crystal  case  method  remark  result
Ru(0001) (clean surface)  reaction EtSH → C2H5S* + H* (by C-H scission; EtSH = ethanethiol), in-plane cell area 1.01 nm², pressure of the gas 10 Pa  transition-state theory on optB88-vdW//r²SCAN+rVV10  r2SCAN+rVV10 missed its lab check on sticking probabilities; a lower path may exist; assumes that the H is carried off; with estimated vibrations  log10 of the net rate per site in s⁻¹ at 150 °C, ignoring competing reactions 4.4; log10 of the net rate per site in s⁻¹ at 250 °C, ignoring competing reactions 4.5; log10 of the net rate per site in s⁻¹ at 350 °C, ignoring competing reactions 4.4; log10 of the net rate per site in s⁻¹ at 450 °C, ignoring competing reactions 4.4
a-Al2O3 with a surface OH coverage of 7.2 per nm²  reaction [C2F3O2]* + MoO2Cl2 → Cl* + [C2F3O2]MoO2Cl* at a full inhibitor layer of CF3COOH (bound by CF3COOH + OH* → C2O2F3* + H2O; 3.6 per nm²), less one molecule per cell,, in-plane cell area 1.11 nm², pressure of the gas 10 Pa  transition-state theory on rev-vdW-DF2//r²SCAN+rVV10  not checked against measurements; in the adsorbed product the ligand only bridges to the surface; one patch of a glass that a learned potential made; the product can fall back, so it assumes a further step that takes 1 s; the slab has a lower form; with estimated vibrations  log10 of the net rate per site in s⁻¹ at 250 °C, ignoring competing reactions -18.5; log10 of the net rate per site in s⁻¹ at 400 °C, ignoring competing reactions -17.6; log10 of the net rate per site in s⁻¹ at 550 °C, ignoring competing reactions -17.0
bare W(110)  reaction HfCp(OMe)3 → C8H13HfO3* + H* (by C-H scission; HfCp(OMe)3 = (cyclopentadienyl)trimethoxohafnium) at a full inhibitor layer of acetic acid (bound by AcOH → C2H3O2* + ½ H2; 7.4 per nm²), less one molecule per cell,, 1.48 nm² cell, gas at 10 Pa  transition-state theory on r²SCAN+rVV10  not checked against measurements; other bonds change too; with estimated vibrations  log10 of the net rate per site in s⁻¹ at 150 °C, ignoring competing reactions -20.2; log10 of the net rate per site in s⁻¹ at 250 °C, ignoring competing reactions -17.8; log10 of the net rate per site in s⁻¹ at 350 °C, ignoring competing reactions -16.1
a-SiO2 with a surface OH coverage of 4.1 per nm²  reaction O-H* + HfCl4 → O-HfCl3* + HCl at a full inhibitor layer of (3-aminopropyl)triethoxysilane (bound by APTES + H* → SiC7H18NO2* + C2H6O; 1.4 per nm²), less one molecule per cell,, in-plane cell area 1.45 nm², pressure of the gas 10 Pa  transition-state theory on rev-vdW-DF2//r²SCAN+rVV10  not checked against measurements; one patch of a glass that a learned potential made; the slab has a lower form; with estimated vibrations  log10 of the net rate per site in s⁻¹ at 150 °C, ignoring competing reactions 3.8; log10 of the net rate per site in s⁻¹ at 250 °C, ignoring competing reactions 4.1; log10 of the net rate per site in s⁻¹ at 350 °C, ignoring competing reactions 4.1
a-Si3N4 surface bearing 4.3 NH2 groups and 4.3 NH groups per nm²  reaction N-H* + MoO2Cl2 → N-MoO2Cl* + HCl at a full inhibitor layer of CF3C2H4SH (bound by CF3C2H4SH + NH2* → C3H4SF3* + NH3; 3.4 per nm²), in-plane cell area 1.16 nm², pressure of the gas 10 Pa  transition-state theory on rev-vdW-DF2//r²SCAN+rVV10  not checked against measurements; an unconfirmed saddle; its edge-sharing tetrahedra may be unusually reactive; one patch of a glass that a learned potential made; the separated products may be too high; the slab has a lower form; with estimated vibrations  log10 of the net rate per site in s⁻¹ at 250 °C, ignoring competing reactions -11.4; log10 of the net rate per site in s⁻¹ at 400 °C, ignoring competing reactions -8.9; log10 of the net rate per site in s⁻¹ at 550 °C, ignoring competing reactions -7.3
bare TiN(100)  reaction Mo(PhEt)2 → Mo(PhEt)* + PhEt* (Mo(PhEt)2 = bis(ethylbenzene)molybdenum) at a full inhibitor layer of aniline (bound by aniline → C6H6N* + ½ H2; 4.5 per nm²), less one molecule per cell,, 1.78 nm² cell, gas at 10 Pa  transition-state theory on optB88-vdW//r²SCAN+rVV10  not checked against measurements; a structure isn't fully relaxed; from a constrained structure, not a true saddle; the final products' energy is unknown; with estimated vibrations  log10 of the net rate per site in s⁻¹ at 150 °C, ignoring competing reactions -52.1; log10 of the net rate per site in s⁻¹ at 250 °C, ignoring competing reactions -42.5; log10 of the net rate per site in s⁻¹ at 350 °C, ignoring competing reactions -35.9
amorphous HfO2 with 6.7 OH per nm²  reaction O-H* + HfCp(OMe)3 → O-Hf(C5H5)(OMe)2* + MeOH (HfCp(OMe)3 = (cyclopentadienyl)trimethoxohafnium) at a full inhibitor layer of bis(dimethylamino)dimethylsilane (bound by SiMe2(NMe2)2 + H* → SiC4H12N* + C2H7N; 1.7 per nm²), 1.19 nm² cell, gas at 10 Pa  transition-state theory on optB88-vdW//r²SCAN+rVV10  not checked against measurements; from a constrained structure, not a true saddle; includes a rearrangement of the surface; one patch of a glass that a learned potential made; the top may be a constrained point on the way into the layer; with estimated vibrations  log10 of the net rate per site in s⁻¹ at 150 °C, ignoring competing reactions -6.0; log10 of the net rate per site in s⁻¹ at 250 °C, ignoring competing reactions -6.4; log10 of the net rate per site in s⁻¹ at 350 °C, ignoring competing reactions -6.6
Cu2O(100) with a bridging OH density of 5.6 nm⁻², as a model of the native oxide on Cu  reaction C6H11* + H2 → C6H12 + H* at a full inhibitor layer of 3-hexyne (bound by hexyne + H* → C6H11*; 2.8 per nm²), in-plane cell area 1.43 nm², pressure of the gas 10 Pa  transition-state theory on optB88-vdW//r²SCAN+rVV10  r2SCAN+rVV10 missed its lab check on layers' densities and losses; a spin crossing wasn't calculated; with estimated vibrations  log10 of the net rate per site in s⁻¹ at 150 °C, ignoring competing reactions -20.1; log10 of the net rate per site in s⁻¹ at 250 °C, ignoring competing reactions -15.5; log10 of the net rate per site in s⁻¹ at 350 °C, ignoring competing reactions -12.4; log10 of the net rate per site in s⁻¹ at 450 °C, ignoring competing reactions -10.1
Mo(110) (clean surface)  reaction MoCl5 → MoCl4* + Cl* at a full inhibitor layer of N,N-dimethylaniline (bound by PhNMe2 → C8H10N* + ½ H2; 2.0 per nm²), less one molecule per cell,, in-plane cell area 1.54 nm², pressure of the gas 10 Pa  transition-state theory on r²SCAN+rVV10  not checked against measurements; an upper limit; other bonds change too; with estimated vibrations  log10 of the net rate per site in s⁻¹ at 250 °C, ignoring competing reactions 4.1; log10 of the net rate per site in s⁻¹ at 400 °C, ignoring competing reactions 4.1; log10 of the net rate per site in s⁻¹ at 550 °C, ignoring competing reactions 4.0
Co(0001) (clean surface)  reaction MoCl5 → MoCl4* + Cl* at a full inhibitor layer of aniline (bound by aniline → C6H6N* + ½ H2; 2.0 per nm²), less one molecule per cell,, in-plane cell area 1.47 nm², pressure of the gas 10 Pa  transition-state theory on rev-vdW-DF2//r²SCAN+rVV10  not checked against measurements; an unconfirmed saddle; its electronic state is in doubt; the product can fall back, so it assumes a further step that takes 1 s; with estimated vibrations  log10 of the net rate per site in s⁻¹ at 250 °C, ignoring competing reactions 3.6; log10 of the net rate per site in s⁻¹ at 400 °C, ignoring competing reactions 2.9; log10 of the net rate per site in s⁻¹ at 550 °C, ignoring competing reactions 2.4
a-TiO2 with a surface OH coverage of 4.1 per nm²  reaction O-H* + HfCp(NMe2)3 → O-Hf(C5H5)(NMe2)2* + HNMe2 (HfCp(NMe2)3 = (cyclopentadienyl)tris(dimethylamido)hafnium), in-plane cell area 1.46 nm², pressure of the gas 10 Pa  transition-state theory on r²SCAN+rVV10  this method missed its lab check on sticking probabilities; an upper limit; no saddle was found; one patch of a glass that a learned potential made; the adsorbed molecule has a nearly broken bond  log10 of the net rate per site in s⁻¹ at 150 °C, ignoring competing reactions 4.1; log10 of the net rate per site in s⁻¹ at 250 °C, ignoring competing reactions 4.1; log10 of the net rate per site in s⁻¹ at 350 °C, ignoring competing reactions 4.0; log10 of the net rate per site in s⁻¹ at 450 °C, ignoring competing reactions 4.0
W native oxide, modeled as a-WO3 with 4.1 OH/nm²  reaction [C5H13O2Si]* + Ru(tmm)(CO)3 → [C5H13O2Si]Ru(tmm)(CO)2* + CO (Ru(tmm)(CO)3 = tricarbonyl(trimethylenemethane)ruthenium) at a full inhibitor layer of trimethoxy(propyl)silane (bound by Si(nPr)(OMe)3 + H* → SiC5H13O2* + CH4O; 2.0 per nm²), less one molecule per cell,, in-plane cell area 1.46 nm², pressure of the gas 10 Pa  transition-state theory on r²SCAN+rVV10  not checked against measurements; an unconfirmed saddle; one patch of a glass that a learned potential made; with estimated vibrations  log10 of the net rate per site in s⁻¹ at 150 °C, ignoring competing reactions -16.1; log10 of the net rate per site in s⁻¹ at 250 °C, ignoring competing reactions -13.2; log10 of the net rate per site in s⁻¹ at 350 °C, ignoring competing reactions -11.2